Crystal	Symmetry	System	Method	Remark	Result
NbMnRuIr	#216	(110) surface, 4.4 Å film	PBEsol+DMFT	-	largest long-lived d-shell local moment in the paramagnetic state 3.831 μB; largest unscreened (instantaneous) d-shell local moment 3.952 μB
ZnCr2SnO6	#146	-	PBEsol+DMFT	-	largest long-lived d-shell local moment in the paramagnetic state 2.933 μB; largest unscreened (instantaneous) d-shell local moment 3.065 μB
TiPt2	-	slab model of the (010) surface, about 8 Å thick, with Pd for the outermost Pt	PBEsol+DMFT	-	largest long-lived d-shell local moment in the paramagnetic state 0.388 μB; largest unscreened (instantaneous) d-shell local moment 1.640 μB; quasiparticle mass enhancement 1/Z 1.222
ZrMoSi	Pnma	-	PBEsol+DMFT	-	largest long-lived d-shell local moment in the paramagnetic state 0.086 μB; largest unscreened (instantaneous) d-shell local moment 1.734 μB; quasiparticle mass enhancement 1/Z 1.060
Pd3NiGa4	#146	Zn substituting for Ga (next to 6 Ga, 1 Ni and 6 Pd), 25% Zn	PBEsol+DMFT	-	largest long-lived d-shell local moment in the paramagnetic state 0.078 μB; largest unscreened (instantaneous) d-shell local moment 0.968 μB
tetragonal scheelite BiVO4	#88	Co substituting for Bi, 1 in 4	PBEsol+DMFT	-	largest long-lived d-shell local moment in the paramagnetic state 3.710 μB; largest unscreened (instantaneous) d-shell local moment 3.749 μB
RhAsTe	#198	(001) surface, 6.2 Å film	PBEsol+DMFT	-	largest long-lived d-shell local moment in the paramagnetic state 0.018 μB; largest unscreened (instantaneous) d-shell local moment 1.157 μB
SrMnZrN3	-	slab model of the (110) surface, about 9 Å thick (on the ordered crystal's own axes)	PBEsol+DMFT	-	largest long-lived d-shell local moment in the paramagnetic state 2.070 μB; largest unscreened (instantaneous) d-shell local moment 2.686 μB
wolframite-type FeVO4	P2/c	(001) surface, 7.1 Å film	PBEsol+DMFT	not the ground state	largest long-lived d-shell local moment in the paramagnetic state 4.588 μB; largest unscreened (instantaneous) d-shell local moment 4.632 μB
CrRu2	Pnma	(010) surface, 4.0 Å film	PBEsol+DMFT	-	largest long-lived d-shell local moment in the paramagnetic state 1.495 μB; largest unscreened (instantaneous) d-shell local moment 2.565 μB; quasiparticle mass enhancement 1/Z 2.247
TaFePt2	#123	-	PBEsol+DMFT	-	largest long-lived d-shell local moment in the paramagnetic state 0.817 μB; largest unscreened (instantaneous) d-shell local moment 1.930 μB
Mn5FeCo6	#65	-	PBEsol+DMFT	-	largest long-lived d-shell local moment in the paramagnetic state 3.256 μB; largest unscreened (instantaneous) d-shell local moment 3.481 μB
Sc3Rh2	-	slab model of the (0001) surface, about 11 Å thick, with Zr for the outermost Sc	PBEsol+DMFT	-	largest long-lived d-shell local moment in the paramagnetic state 0.037 μB; largest unscreened (instantaneous) d-shell local moment 1.202 μB; quasiparticle mass enhancement 1/Z 1.007
Ba2Cu3BiO6	#123	-	PBEsol+DMFT	-	largest long-lived d-shell local moment in the paramagnetic state 0.009 μB; largest unscreened (instantaneous) d-shell local moment 0.284 μB
CoGe2	#12	-	PBEsol+DMFT	-	largest long-lived d-shell local moment in the paramagnetic state 0.101 μB; largest unscreened (instantaneous) d-shell local moment 1.370 μB; quasiparticle mass enhancement 1/Z 1.225
ordered Fe3Ge0.5Si0.5	#123	neutral Ge monovacancy, 32-atom cell	PBEsol+DMFT	-	largest long-lived d-shell local moment in the paramagnetic state 1.709 μB; largest unscreened (instantaneous) d-shell local moment 2.274 μB
Hf4Nb2C3N3	#10	neutral Nb monovacancy (next to 4 C and 2 N), 24-atom cell	PBEsol+DMFT	-	largest long-lived d-shell local moment in the paramagnetic state 0.094 μB; largest unscreened (instantaneous) d-shell local moment 1.635 μB
Mo3VTe8	#25	-	PBEsol+DMFT	-	largest long-lived d-shell local moment in the paramagnetic state 0.645 μB; largest unscreened (instantaneous) d-shell local moment 2.003 μB
MnPdNi	#187	-	PBEsol+DMFT	-	largest long-lived d-shell local moment in the paramagnetic state 3.761 μB; largest unscreened (instantaneous) d-shell local moment 3.874 μB
FeIr2Pd	R-3m	(11-20) surface, 5.4 Å film	PBEsol+DMFT	-	largest long-lived d-shell local moment in the paramagnetic state 2.442 μB; largest unscreened (instantaneous) d-shell local moment 2.741 μB
L21 MnFe2Si	-	In substituting for Fe, 12.5% In	PBEsol+DMFT	-	largest long-lived d-shell local moment in the paramagnetic state 2.884 μB; largest unscreened (instantaneous) d-shell local moment 3.173 μB
Sc4FeCu3	Pmmm	-	PBEsol+DMFT	-	largest long-lived d-shell local moment in the paramagnetic state 0.338 μB; largest unscreened (instantaneous) d-shell local moment 1.722 μB; quasiparticle mass enhancement 1/Z 1.111
HfFeRhAl	#216	(110) surface, 8.6 Å film	PBEsol+DMFT	-	largest long-lived d-shell local moment in the paramagnetic state 1.014 μB; largest unscreened (instantaneous) d-shell local moment 1.967 μB; quasiparticle mass enhancement 1/Z 1.709
Ca2Ir2Ni	#71	-	PBEsol+DMFT	-	largest long-lived d-shell local moment in the paramagnetic state 0.142 μB; largest unscreened (instantaneous) d-shell local moment 0.986 μB; quasiparticle mass enhancement 1/Z 1.214
WCr	#221	-	PBEsol+DMFT	-	largest long-lived d-shell local moment in the paramagnetic state 0.120 μB; largest unscreened (instantaneous) d-shell local moment 1.812 μB; quasiparticle mass enhancement 1/Z 1.157
MgVRuCo	#216	neutral Co monovacancy, 32-atom cell	PBEsol+DMFT	-	largest long-lived d-shell local moment in the paramagnetic state 0.196 μB; largest unscreened (instantaneous) d-shell local moment 1.892 μB
MnCoNi2	#139	(100) surface, 3.5 Å film	PBEsol+DMFT	-	largest long-lived d-shell local moment in the paramagnetic state 3.950 μB; largest unscreened (instantaneous) d-shell local moment 4.028 μB
BaCa2Mg9	#166	Ti substituting for Ca, 16.7% Ti	PBEsol+DMFT	-	largest long-lived d-shell local moment in the paramagnetic state 2.505 μB; largest unscreened (instantaneous) d-shell local moment 2.784 μB
W2Ir3Co3	Amm2	-	PBEsol+DMFT	-	largest long-lived d-shell local moment in the paramagnetic state 0.329 μB; largest unscreened (instantaneous) d-shell local moment 1.498 μB
Co3Cu	#123	(110) surface, 5.2 Å film	PBEsol+DMFT	-	largest long-lived d-shell local moment in the paramagnetic state 1.450 μB; largest unscreened (instantaneous) d-shell local moment 1.804 μB; quasiparticle mass enhancement 1/Z 3.820
Ca2CuO3	Immm	(100) surface, 4.8 Å film	PBEsol+DMFT	-	largest long-lived d-shell local moment in the paramagnetic state 0.172 μB; largest unscreened (instantaneous) d-shell local moment 0.847 μB; quasiparticle mass enhancement 1/Z 1.687
TiCl2	#12	-	PBEsol+DMFT	-	largest long-lived d-shell local moment in the paramagnetic state 0.160 μB; largest unscreened (instantaneous) d-shell local moment 1.558 μB